First-principles data

double perovskite PtZnLa₂O₆, (010) surface plane, thickness t = 11.4 Å by r²SCAN → VBM depth below vacuum 5.4 eV
TaRb₃Se₂Po₂ (Fmm2), (110) surface plane, thickness t = 17.0 Å by HSE12 → VBM depth below vacuum 5.3 eV
NbPo₂H (R3m), ultrathin sheet, layer count 2 by HISS → VBM depth below vacuum 4.7 eV
BiScTe₃, neutral scandium vacancy (V_Sc) in a sheet, 35 atoms per supercell by HSE (remark: doubtful) → VBM depth below vacuum 6.2 eV
BeNaP (P4/nmm), (100) surface plane, thickness t = 11.2 Å by HSE → VBM depth below vacuum 4.0 eV
Ga3Al2Sb5 (C2), (100) surface, 9.7 Å film by HSE → VBM depth below vacuum 5.1 eV
Nb2Sn3S7Se3 (Cm), sheet, 1 layer by HSE06+D3(BJ) (remark: doubtful: this k-mesh is coarse for a metal) → VBM depth below vacuum 5.8 eV
AsS2 (C2), sheet, 2 layers by r2SCAN+D3(BJ)-ATM (remark: doubtful: the cells may differ in a second way, such as a distortion that only some of them made, so their differences needn't come from the stated change) → VBM depth below vacuum 5.8 eV
Cs2KNiF6 (Fm-3m), (110) surface, 6.3 Å film by HSE → VBM depth below vacuum 7.1 eV
AgLaCaTe₃ (P2₁/m), (010) surface plane, thickness t = 10.8 Å by GGA-PBEsol → VBM depth below vacuum 4.7 eV
Zn₃MgO₄ (P2₁/m), (010) surface plane, thickness t = 7.5 Å by r2SCAN+D3(BJ) → VBM depth below vacuum 4.9 eV
ZrSnS4 (Pmn21), sheet, 2 layers by HLE17 → VBM depth below vacuum 8.2 eV
AuGaS2 (Cc), (010) surface, 12.6 Å film by HSE → VBM depth below vacuum 6.4 eV
Zn₄CdSe₄Te (I4̄m2), (100) surface plane, thickness t = 4.1 Å by mBEEF → VBM depth below vacuum 5.8 eV
InSiTeS₂, ultrathin sheet by GGA-PBEsol → VBM depth below vacuum 5.8 eV
MgSiO₃ post-perovskite, (110) surface plane, thickness t = 5.2 Å by GGA-PBEsol → VBM depth below vacuum 6.8 eV
Zn₄HgSeTe₄ (R3m), (112̄0) surface plane, thickness t = 6.4 Å by WC → VBM depth below vacuum 5.3 eV
PdCs₂H₂ (Pnnm), (001) surface plane, thickness t = 10.8 Å by optB88-vdW → VBM depth below vacuum 3.0 eV
CrLiCs₂Br₆ (P3̄m1), (112̄0) surface plane, thickness t = 11.2 Å by HSE12s → VBM depth below vacuum 7.0 eV
CaO₄Cl₂, neutral oxygen vacancy (V_O) in a sheet, 28 atoms per supercell by optB88-vdW (remark: doubtful) → VBM depth below vacuum 5.0 eV
AgYSe₂ (P3̄m1), (112̄0) surface plane, thickness t = 16.1 Å by r²SCAN → VBM depth below vacuum 5.4 eV
LiRbBr₂ (Immm), (001) surface plane, thickness t = 7.7 Å by r²SCAN → VBM depth below vacuum 6.4 eV
SnSe, (110) thin film, thickness ≈ 8 Å, S substituted for the outermost Se by GGA-PBEsol → VBM depth below vacuum 4.5 eV
PtOF₂, substitutional chlorine impurity at the fluorine site (Cl_F) (2-fold site) in a sheet, 1-in-16 replacement by r2SCAN+D3(BJ)-ATM (remark: doubtful: the cell isn't fully relaxed) → VBM depth below vacuum 8.7 eV